* Al2ZrHf5C2 in Amm2, no. 38: HSE12s (remark: doubtful: it includes the strain energy of another functional's geometry) ΔE_mix vs. Cmcm Zr3AlC and Cmcm Hf3AlC -0.214 meV per atom